Computed values

Crystal	Symmetry	Method	DOS at E_F [per eV per atom]
Hf3CN2	P-3m1	r²SCAN	0.26
eta-TiNi3	P63/mmc	r²SCAN	0.17
Pd5AuIn3	P6_3/mcm	r²SCAN	0.33
Y5PS5	C2/m	r²SCAN	0.27
Ta3Nb6Rh	P2_1/m	r²SCAN	0.92
ThIr3B2	P6/mmm	r²SCAN	0.31
Ni2Pd6Cu	Fmmm	r²SCAN	0.88
Ca2LaNi9	R-3m	r²SCAN	0.62
BaAu6Al4	P1	r²SCAN	0.26
NiB	I4_1/amd	r²SCAN	0.62
YMgPd2	P4/mmm	r²SCAN	0.34
HfZr5In2	Pbam	r²SCAN	0.71
Ag3AuSe3	P-1	r²SCAN	0.44
HfZr3	Pmmn	r²SCAN	0.74
BaSn4	Cmcm	r²SCAN	0.49
TbNi4Au	F-43m	r²SCAN	0.81
Mg2Co12P7	P-6	r²SCAN	0.42
Ca3Pd2Ga4	C2/m	r²SCAN	0.46
Sr2ErReO6	Fm-3m	r²SCAN	0.33
TaV2Rh	Ama2	r²SCAN	0.51
SrCa7Mn7TiO22	Cm	r2SCAN+U	0.055
SrAu3Ga	P6_3/mmc	r²SCAN	0.31
Ti3NiRhIrGa3	P-6	r²SCAN	0.19
ScHf2Al2	P4/mbm	r²SCAN	0.88
Mn5In3O12	P1	r2SCAN+U	0.13
RbCuTeSe3	P2_1/m	r2SCAN+rVV10	0.14
Mg8Zn2Ga3	Cmmm	r²SCAN	0.38
NiCu5Zn6	Cmmm	r²SCAN	0.28
Sc3RhIn2AlGe2	Amm2	r²SCAN	0.34
ScMgZn4	P6/mmm	r²SCAN	0.47
Sr5MgZn4	P4/mmm	r²SCAN	0.70
Y3CuSn3	C2/m	r²SCAN	0.44